Simulation summary

| crystal | symmetry | method | remark | net moment [μB per atom] |
|---|---|---|---|---|
| pyrite-type NiS2 | Pa-3 | r²SCAN | - | 0.0 |
| Mo7Si3 | P42/mmc | r²SCAN | - | 0.0 |
| Co2CuGe3 | No. 193 | r²SCAN | - | 0.0 |
| Sr2CuTaO6 | No. 148 | r2SCAN+U | - | 0.0 |
| SrGe4 | No. 11 | r2SCAN+rVV10 | - | 0.0 |
| MnFe3N4 | No. 215 | r²SCAN | - | 0.1 |
| Be13Si3B6C2 | No. 217 | r²SCAN | - | 0.0 |
| CrRuTe3 | No. 163 | r2SCAN+rVV10 | - | 0.0 |
| SrNi2O4 | P-1 | r2SCAN+U | the magnetic order is undecided | 0.0 |
| MnFe3In3GaO12 | No. 194 | r2SCAN+U | the magnetic order is undecided | 0.0 |
| LaMoGa | No. 51 | r²SCAN | the magnetic order is undecided | 0.0 |
| RhSiSb | No. 4 | r2SCAN+rVV10 | - | 0.0 |
| ZrRuF8 | No. 65 | r2SCAN+rVV10 | - | 0.0 |
| Bi2CoTe5 | C2 | r2SCAN+rVV10 | - | 0.0 |
| SrBi2NiSe5 | No. 62 | r²SCAN | - | 0.0 |
| Ag2ZnSnS3 | No. 5 | r2SCAN+rVV10 | - | 0.0 |
| MoMn3As3 | No. 2 | r2SCAN+rVV10 | the magnetic order is undecided | 0.0 |
| TcO3 | Pnma | r²SCAN | the magnetic order is undecided | 0.0 |
| SrCoN | Cmcm | r²SCAN | - | 0.0 |
| NaSrBiSe3 | C2/m | r²SCAN | - | 0.0 |
| ScWCu2C | No. 143 | r²SCAN | the magnetic order is undecided | 0.0 |
| TbInZrS5 | Pnma | r2SCAN+rVV10 | 4f moments left out | 0.0 |
| Co9Si4B2 | No. 121 | r²SCAN | - | 0.4 |
| CuGe2As3 | Cc | r²SCAN | - | 0.0 |